compound	space group	functional	near-Fermi-level density of states (DOS, window half-width ≈ 0.2 eV) [states/eV per atom]
Sc2TiAs3	I4/mmm, #139	MVS	0.408